rhombohedral SnNiLa₂ [R3m] was studied in DFT (PBEsol), where its formation energy equals -0.46 eV per atom.
orthorhombic Bi₂SrBa₃O [Immm] was studied in r²SCAN+rVV10, where its formation energy equals -1.74 eV per atom.
Within r²SCAN+rVV10, YSeI [Pmmn] is found to have a formation energy of -2.10 eV per atom.
Within DFT (PBEsol), rhombohedral PtZnLa₂O₆ [R3̄] is found to have a formation energy of -2.27 eV per atom.
Within vdW-DF3-opt1, tetragonal ordered Cd₀.₅Zn₀.₅Ga₃ [P4/mmm] (remark: doubtful: it includes the strain energy of another functional's geometry) is found to have a formation energy of 0.06 eV per atom.
Within rMS-RPBEl, tetragonal Mo₅Ti₂Ta [I4/mmm] is found to have a formation energy of -0.10 eV per atom.
trigonal Cd₆S₄SeTe [P3m1] was studied in PET-OMat-S (machine-learned potential), where its formation energy equals -0.59 eV per atom.
Within PET-OMAD-S (machine-learned potential), Mg2Cd4SeSTe4 [C2] is found to have a formation energy of -0.51 eV per atom.